At the PBEsol+SOC level, CoNi3 (R-3m) shows an electronic DOS in a window of about ±0.2 eV centered on the Fermi energy of 1.274 states/eV per atom, a max. atomic spin moment m_s of 1.686 μB and a magnitude of the largest atomic orbital magnetic moment of 0.071 μB. As measured, CoNi3 (Fm-3m) has an ordered moment of 1.9 μB (for Co, neutron diffraction). At the r²SCAN+D3(BJ) level, monoclinic CsRb2NbSe3Te (Cm, no. 8) shows a total (electronic + ionic) dielectric constant of 7.2. At the HSE06 level, MgCdInBi (Pmmm) (remark: without LO-TO splitting) shows a highest phonon wavenumber at q = 0 (without LO–TO splitting) of 170 1/cm. At the GGA-PBEsol level, orthorhombic CuSe2 (Pnnm, no. 58) shows a calculated VBM–CBM gap of 0.00 eV. When CuSe2 (phase not stated) is measured, the band gap is 0 eV (a metal, no gap).